half-Heusler titanium cobalt antimonide(110) surface, NM calculation / r2SCAN / surface energy per unit area: 1.9 J/m²
ordered In0.25Ga0.75As(331) surface in P-43m / r2SCAN (remark: may be polar) / surface energy per unit area: 0.8 J/m²
SnAg3Ge4P6(001) surface in I-42m / r2SCAN (remark: may be polar) / surface energy per unit area: 0.8 J/m²
AlRuLu2(015) surface in Amm2 / r2SCAN / surface energy per unit area: 1.3 J/m²
Zn3Pt(0001) surface in P6_3/mmc / r2SCAN / surface energy per unit area: 1.0 J/m²
GaSCl(10-12) surface in P3m1 / r2SCAN+rVV10 / surface energy per unit area: 0.4 J/m²
Zr4SiCN4 in R3m, (10-11) surface / r2SCAN / surface energy per unit area: 2.2 J/m²
ReZr3N6(110) surface in Cmc2_1 / r2SCAN / surface energy per unit area: 0.8 J/m²
Ga2CuMg(170) surface in Cmcm / r2SCAN / surface energy per unit area: 1.0 J/m²
Ta3ScN4(01-13) surface in P-3m1 / r2SCAN / surface energy per unit area: 2.0 J/m²
Mo3Sc(211) surface in Fm-3m / r2SCAN / surface energy per unit area: 2.2 J/m²
Al2CdAg3(10-12) surface in P3m1 / r2SCAN / surface energy per unit area: 0.8 J/m²
PdAu2 in P-3m1, (01-14) surface / r2SCAN / surface energy per unit area: 1.2 J/m²
YMgCu4 in F-43m, (100) surface / r2SCAN / surface energy per unit area: 1.5 J/m²
AlCsSb4(103) surface in Pnma / r2SCAN (remark: perhaps lowered by a distortion) / surface energy per unit area: 0.4 J/m²
Nd14O20Se(12-32) surface in P-3 / r2SCAN+U (remark: may be polar) / surface energy per unit area: 1.0 J/m²